Computed values

Q: What does MACE-MPA-0 (machine-learned potential) give for AlCu2GaO4 (space group P-3m1)?
A: The elastic tensor component C44 is 35.17 GPa, the Hill-averaged Poisson ratio is 0.314, the longitudinal sound velocity v_l (polycrystalline) is 6.562 km/s, the transverse sound velocity v_t of the polycrystalline aggregate is 3.418 km/s and the Debye temperature Θ_D from the average sound velocity is 514.1 K.